Computed values

Q: What does DFT-r2SCAN give for Cd migration by the vacancy mechanism in HfC (Fm-3m) (on Hf's site, paired with a vacancy of Hf)?
A: The Q_Bader(Cd), lowest-energy state is 0.66 e, the Cd magnetic moment in the lowest-energy configuration is 0.03 Bohr magnetons, the defect relaxation volume in the ground state is 4.6 Å³ and the shortest Cd-C distance in the lowest-energy state is 2.39 Å.

Q: What does r2SCAN on HSE06 geometries give for the vacancy–tungsten complex (V_Hf–W_Hf) in ordered Hf₀.₅Zr₀.₅O₂ (Pc, no. 7) (polar orthorhombic phase, Hf and Zr in alternate (001) planes, charge -1, spin 1/2, about C1 symmetry) (remark: this charge is never the stable one)?
A: The integrated spin density summed over all Hf sites is -0.01 electrons, the integrated spin density summed over all O sites is 1.02 electrons, the integrated spin density summed over all W sites is 0.00 electrons and the integrated spin density summed over all Zr sites is -0.01 electrons.

Q: What does rev-vdW-DF2 give for Si₃H₈(ads) → SiH₃SiHSiH₃(ads) + H(ads) on Si-terminated Mo₃Si(110), PF₃-precovered at 3.7 nm⁻² (1.35 nm² cell) (remark: not checked against measurements; the layer rearranges into a higher form than its reference, and a lower one may exist)?
A: The reaction energy at infinite separation of the adsorbed species is -0.11 eV.

Task: estimate the HSE06 on r2SCAN+rVV10 geometries result for praseodymium-doped Hf₀.₅Zr₀.₅O₂ in the polar Pca2_1 phase, Pr on 6.25% of cation sites with compensating V_O on 1.56% of O sites (stress-free, one quasi-random Hf15Zr15Pr2O63 cell, lowest unconstrained path found for polarization reversal in 32 formula units) (remark: not checked against measurements).
Answer: switching barrier E_b 54.6 meV per formula unit